tetragonal Co₂Mg₂Pb [P4/mbm, no. 127]
functional: SevenNet-l3i5 (machine-learned potential)
remark: doubtful: it relaxed to a cell whose proportions differ from the given one's by over 8%; without LO-TO splitting
highest zone-center phonon: 264 cm-1

Mg2CdZnO4 [Pm], +0.8% uniaxial strain along [100]
functional: DFT-PBEsol
remark: without LO-TO splitting
highest zone-center phonon: 584 cm-1

monoclinic MgO₇Si₂Ti [C2, no. 5]
functional: rigid-ion Morse (force field)
remark: without LO-TO splitting
highest zone-center phonon: 977 cm-1

Co5RhPt2 [P3m1]
functional: MACE-MPA-0 (machine-learned potential)
remark: without LO-TO splitting
highest zone-center phonon: 259 cm-1

hexagonal CsCdCO₃H [P6̄m2, no. 187]
functional: DFT-PBEsol
remark: without LO-TO splitting
highest zone-center phonon: 1420 cm-1

trigonal AuLaSb₂Zn [P3m1, no. 156]
functional: PET-OMat-S (machine-learned potential)
remark: without LO-TO splitting
highest zone-center phonon: 167 cm-1

tetragonal MgSSe₄Zn₄ [I4̄m2, no. 119]
functional: PET-OMat-S (machine-learned potential)
remark: without LO-TO splitting
highest zone-center phonon: 332 cm-1

tetragonal Ba₃Bi₂C₇ [I4/mmm, no. 139]
functional: MACE-MPA-0 (machine-learned potential)
remark: without LO-TO splitting
highest zone-center phonon: 660 cm-1